{"formula": "monoclinic molybdenum diarsenide", "sg": "C2/m, #12", "case": "started as C2/m", "xc": "r2SCAN", "B0 [GPa]": 150}